When the reaction O-H* + WF6 → O-WF5* + HF (first ligand exchange) on hydroxylated α-cristobalite SiO2(101) with 4.9 single silanols per nm² (periodic surface cell, 1.63 nm²) is calculated with ωB97M-V//r²SCAN+rVV10 (remark: not checked against measurements), the E_ads of the unreacted molecule (negative = bound) is -0.35 eV, the reaction energy after desorption of the gaseous product, relative to the separated reactants is -0.14 eV, the overall reaction energy at the best site found, separated reactants to separated products is -0.21 eV, the reaction energy from separated reactants to adsorbed products, before desorption is -0.29 eV and the product desorption energy is 0.15 eV.

We ran HSE06-D3(BJ)//r²SCAN+rVV10 on the reaction Si3H8(g) → Si2H5* + SiH3* (dissociative adsorption) at the two atoms of one dimer (bare Ge and bare Ge) on Ge(001)-(2×1):H surface, apart from the reacting sites (periodic surface cell, 2.56 nm²) (remark: not checked against measurements) and found that its E_ads of the unreacted molecule (negative = bound) is -0.72 eV and its reaction energy at the most stable site found, from separated reactants to product is -2.50 eV.

When the reaction PH3(g) + H* → PH2* + H2(g) (exchange with a surface group; the two bonds swap partners) at a surface Si atom on hydrogen-passivated silicon (001) 2×1 surface with one buried C atom just under the reaction site (periodic surface cell, 2.36 nm²) is calculated with HSE06-D3(BJ)//r²SCAN+rVV10 (remark: not checked against measurements), the E_ads of the unreacted molecule (negative = bound) is -0.28 eV, the reaction energy after desorption of the gaseous product, relative to the separated reactants is -0.32 eV, the reaction energy from separated reactants to adsorbed products, before desorption is -0.38 eV and the product desorption energy is 0.06 eV.

We ran r²SCAN+rVV10 on the reaction Si2H6(g) → SiH3* + SiH3* (dissociative adsorption) at the two atoms of the upper terrace's last dimer (bare Si and bare Si) on otherwise hydrogen-covered silicon (001)-(2×1) surface with SB steps in the rebonded configuration (periodic surface cell, 4.73 nm²) (remark: not checked against measurements) and found that its E_ads of the unreacted molecule (negative = bound) is -0.34 eV and its energy of the product relative to the separated reactants is -2.53 eV.

We ran RPBE//r²SCAN+rVV10 on the reaction SnCl2(g) + H* → SnHCl2* (insertion in a surface bond) at a surface Ge atom next to Si on hydrogen-terminated Si(001)-2×1 surface (slab area 2.36 nm² per cell) (remark: not checked against measurements) and found that its binding energy of the reactant to the surface (negative if bound) is 0.27 eV and its energy of reaction from isolated reactants to product is 0.15 eV.

When the etch step (*N)2(*NH)SiF + NH3(g) → (*N)2SiF(NH2)···*NH2 (NH3 adding across the Si-N back bond (to *NH)) on NH2/NH-terminated β-Si3N4(0001) (6.0 NH2/nm², 6.0 NH/nm²) (supercell cross-section 1.50 nm²) is calculated with HSE06-D3(BJ)//r²SCAN+rVV10 with a ωB97M-V cluster correction (remark: not checked against measurements), the adsorption energy ΔE_ads of the unreacted species (more negative = more strongly bound) is -0.33 eV and the E(product) − E(separated reactants) is 1.36 eV.

When the reaction Ti(NMe2)4 → Ti(NMe2)3* + NMe2* (dissociative adsorption) on unpassivated Ru(0001) surface (periodic surface cell, 1.01 nm²) is calculated with r²SCAN+rVV10 (remark: not checked against measurements), the E_ads of the unreacted molecule (negative = bound) is -3.74 eV, the energy of the product relative to the separated reactants is -3.13 eV and the reaction energy at the most stable site found, from separated reactants to product is -4.08 eV.

When the reaction B2H6(g) → BH3* + BH3(g) (dissociative adsorption) at the two atoms of one dimer (bare Si and bare Si) on Si(001)-(2×1):H with one Sb atom immediately below the reaction site, which is itself not part of the H coverage (periodic surface cell, 2.36 nm²) is calculated with r²SCAN+rVV10 (remark: not checked against measurements), the E_ads of the unreacted molecule (negative = bound) is -0.21 eV and the reaction energy after desorption of the gaseous product, relative to the separated reactants is 0.91 eV.